DFT results

Within transition-state theory on ωB97M-V//r²SCAN+rVV10, tricarbonyl(1,3-cyclohexadiene)ruthenium adsorbed on a full inhibitor layer of (dimethylamino)trimethylsilane (bound by SiMe3(NMe2) + H* → SiC3H9* + C2H7N; 0.7 per nm²) on methylated a-SiO2 slab modeling SiOCH, bearing 2.8 Si-CH3 groups and 1.4 OH groups per nm² (in-plane cell area 1.45 nm²) (remark: not checked against measurements; one patch of a glass that a learned potential made; the slab may have a lower form; with estimated vibrations) is found to have an Arrhenius activation energy for molecular desorption (250 °C) of 0.59 eV, a decadic logarithm of the molecular desorption rate constant in s⁻¹ at 150 °C of 11.0 and a decadic logarithm of the molecular desorption rate constant in s⁻¹ at 250 °C of 12.4. Bis(ethylcyclopentadienyl)ruthenium adsorbed on bare amorphous Al2O3 (1.11 nm² cell) was studied in transition-state theory on optB88-vdW//r²SCAN+rVV10 (remark: not checked against measurements; includes a rearrangement of the surface; one patch of a glass that a learned potential made), where its Arrhenius activation energy for molecular desorption (250 °C) equals 1.75 eV, its decadic logarithm of the molecular desorption rate constant in s⁻¹ at 150 °C equals -2.4, its decadic logarithm of the molecular desorption rate constant in s⁻¹ at 250 °C equals 1.6, its decadic logarithm of the molecular desorption rate constant in s⁻¹ at 350 °C equals 4.3 and its decadic logarithm of the molecular desorption rate constant in s⁻¹ at 450 °C equals 6.2. Within transition-state theory on HSE06-D3(BJ)//r²SCAN+rVV10, BCl3 adsorbed on amorphous HfO2 with 6.7 OH per nm² (1.19 nm² cell) (remark: not checked against measurements; includes a surface proton's move; one patch of a glass that a learned potential made) is found to have an Arrhenius activation energy for molecular desorption (250 °C) of 2.32 eV, a decadic logarithm of the molecular desorption rate constant in s⁻¹ at 150 °C of -10.3, a decadic logarithm of the molecular desorption rate constant in s⁻¹ at 250 °C of -5.0, a decadic logarithm of the molecular desorption rate constant in s⁻¹ at 350 °C of -1.4 and a decadic logarithm of the molecular desorption rate constant in s⁻¹ at 450 °C of 1.1. Within transition-state theory on r²SCAN+rVV10, TiI4 adsorbed on TiN(100) (clean surface) (in-plane cell area 1.16 nm²) (remark: not checked against measurements) is found to have an Arrhenius activation energy for molecular desorption (250 °C) of 4.38 eV, a log10 of the desorption prefactor of the molecularly adsorbed species in s⁻¹ at 250 °C of 18.4, a decadic logarithm of the molecular desorption rate constant in s⁻¹ at 150 °C of -33.8, a decadic logarithm of the molecular desorption rate constant in s⁻¹ at 250 °C of -23.8, a decadic logarithm of the molecular desorption rate constant in s⁻¹ at 350 °C of -17.0 and a decadic logarithm of the molecular desorption rate constant in s⁻¹ at 450 °C of -12.2. Within transition-state theory on rev-vdW-DF2//r²SCAN+rVV10, bis(cyclopentadienyl)dimethylhafnium adsorbed on a full inhibitor layer of pyridine (bound by pyridine → pyridine*; 2.5 per nm²) on bare Ru(0001) (1.57 nm² cell) (remark: not checked against measurements; with estimated vibrations) is found to have an Arrhenius activation energy for molecular desorption (250 °C) of 0.56 eV, a decadic logarithm of the molecular desorption rate constant in s⁻¹ at 150 °C of 11.1 and a decadic logarithm of the molecular desorption rate constant in s⁻¹ at 250 °C of 12.4. Within transition-state theory on optB88-vdW//r²SCAN+rVV10, trimethylgallium adsorbed on a full inhibitor layer of aniline (bound by aniline → C6H6N* + ½ H2; 2.6 per nm²), less one molecule per cell, on bare Mo(110) (1.54 nm² cell) (remark: not checked against measurements; with estimated vibrations) is found to have an Arrhenius activation energy for molecular desorption (250 °C) of 1.64 eV, a decadic logarithm of the molecular desorption rate constant in s⁻¹ at 150 °C of -1.2, a decadic logarithm of the molecular desorption rate constant in s⁻¹ at 250 °C of 2.6 and a decadic logarithm of the molecular desorption rate constant in s⁻¹ at 350 °C of 5.1. Dimethylbis(methylcyclopentadienyl)hafnium adsorbed on a full inhibitor layer of aniline (bound by aniline → C6H6N* + ½ H2; 2.0 per nm²), less one molecule per cell, on bare W(110) (1.48 nm² cell) was studied in transition-state theory on optB88-vdW//r²SCAN+rVV10 (remark: not checked against measurements; with estimated vibrations), where its Arrhenius activation energy for molecular desorption (250 °C) equals 1.01 eV, its decadic logarithm of the molecular desorption rate constant in s⁻¹ at 150 °C equals 8.1, its decadic logarithm of the molecular desorption rate constant in s⁻¹ at 250 °C equals 10.4 and its decadic logarithm of the molecular desorption rate constant in s⁻¹ at 350 °C equals 12.0. Within transition-state theory on ωB97M-V//r²SCAN+rVV10, (1-ethyl-1,4-cyclohexadiene)(ethylbenzene)ruthenium adsorbed on a full inhibitor layer of acetic acid (bound by AcOH + NH2* → C2H3O2* + NH3; 4.3 per nm²) on NH2/NH-terminated amorphous Si3N4 (4.3 NH2/nm², 4.3 NH/nm²) (in-plane cell area 1.16 nm²) (remark: not checked against measurements; crowded by its periodic images; one patch of a glass that a learned potential made; the slab has a lower form; with estimated vibrations) is found to have an Arrhenius activation energy for molecular desorption (250 °C) of 1.02 eV, a decadic logarithm of the molecular desorption rate constant in s⁻¹ at 150 °C of 6.9, a decadic logarithm of the molecular desorption rate constant in s⁻¹ at 250 °C of 9.3 and a decadic logarithm of the molecular desorption rate constant in s⁻¹ at 350 °C of 10.8.